| formula | system | theory | remark | log₁₀ of the forward rate constant kf (s⁻¹) at 200 °C | log₁₀ of the forward rate constant kf (s⁻¹) at 300 °C | log₁₀ of the forward rate constant kf (s⁻¹) at 400 °C |
|---|---|---|---|---|---|---|
| on Ir(111), the step Ir(cyclo-CCHCHCHCH)(a) → Ir(a) + cyclo-CCHCHCHCH(a) | - | harmonic transition-state theory on r2SCAN+rVV10//rev-vdW-DF2 | the same calculation in rev-vdW-DF2 missed its lab check on barriers; an adsorbate's ring lies on the surface, and has nearly left its metal | 1.6 | 3.7 | 5.1 |
| reaction Rh(acac)(cod)* → Rh(acac)* + cod* on Rh(111) precovered with 1.3 acac per nm² | 1.57 nm² cell, acac: acetylacetonate, cod: 1,5-cyclooctadiene | harmonic transition-state theory on RPBE//rev-vdW-DF2 | may be too fast, as any rise to the separated fragments isn't counted; the reactant is unbound in this method, so this means little | -9.3 | -5.1 | -2.1 |
| on Ru(10-15), the step Ru(cyclo-CH2CHCHCHCHCH)(a) → Ru(a) + cyclo-CH2CHCHCHCHCH(a) | - | harmonic transition-state theory on optB88-vdW//rev-vdW-DF2 | the same calculation in rev-vdW-DF2 missed its lab check on barriers; an adsorbate's ring lies on the surface, and has nearly left its metal; DFT didn't follow the whole path | 1.3 | 3.3 | 4.6 |